compound  symmetry  case  theory  remark  result  observed
C6NbTi5  C2/m  -  PET-OMat-S (machine-learned potential)  -  VRH shear modulus G 170.1 GPa; VRH-averaged elastic modulus E 417.0 GPa; Poisson's ratio (Voigt–Reuss–Hill average) 0.226; longitudinal wave speed cL in a polycrystal 9.456 km/s; transverse sound velocity vt of the polycrystalline aggregate 5.625 km/s; Debye temperature from elastic constants 849.2 K  -
Pd3Se2  Cmcm  -  r2SCAN  -  length of lattice vector a 3.594 Å; b lattice parameter 12.27 Å; cell parameter along the c axis 7.815 Å  -
Ba3O9Ru2Sr  P-3m1  substitutional Mn on the Ru site, 1 in 6  PBEsol  doubtful  length of lattice vector a 5.787 Å; cell parameter along the c axis 7.359 Å; average nearest-neighbor distance at the 6-coordinate dopant site 1.942 Å; change in average atomic volume 0.804 %  -
(11-20)-oriented Ge4S2SeTe surface  R3m  7.8 Å film  r2SCAN+SOC  doubtful: it includes the strain energy of another functional's geometry  specific surface energy 0.16 J m⁻²  -
AgPtAu2Al4  P21  -  MS1  doubtful: it includes the strain energy of another functional's geometry  ΔE_mix vs. P-1 AgAuAl2 and P-1 PtAuAl2 -8.505 meV per atom  -
Ga2SSi  I-42d  -  r2SCAN  doubtful: two programs disagree under PBEsol  V/N 21.5 Å^3/atom  -
antiperovskite Ba3OSn  Pm-3m  substitutional Ge on the Sn site, 1 in 7  PET-MAD-S 1.6 (machine-learned potential)  -  substitutional energy 0.80 eV  -
BeCd4SSe4  R3m  neutral H at an interstitial site, 40-atom cell  HSE06  -  calculated widest gap in the density of states around EF 1.592 eV; calculated ε(lowest unoccupied) − ε(highest occupied) 0.000 eV  -
Ba2Cl6Sr  P-62m  substitutional I on the Cl site (12-fold site), 1 in 36  PBEsol  -  substitutional energy 1.59 eV  -
Mg4AgGa5  P4/mmm  (101) surface, 8.9 Å film  PBEsol  doubtful: the cells may differ in a second way, such as a distortion that only some of them made, so their differences needn't come from the stated change  specific surface energy 0.83 J m⁻²  -
BiIn2Pd8  Cmmm  substitutional Sn on the In site, 1 in 6  PBEsol  -  substitutional energy -0.35 eV  -
B4Mn3  Immm  -  HSE06  doubtful: it includes the strain energy of another functional's geometry  ΔEf -0.06 eV per atom  formation enthalpy = -236.4 kJ/mol (orthorhombic, 298 K)